{"formula": "Ru(0001) with an adatom", "case": "reaction Ru(CO)* + CO(g) → Ru(CO)2* at the added Ru atom (originally bonded to 3 Ru), 1.57 nm² cell", "xc": "r2SCAN+rVV10", "remark": "not checked against measurements; a state may be metastable; its electronic state is in doubt", "reaction energy of the ligand uptake step [eV]": -1.89}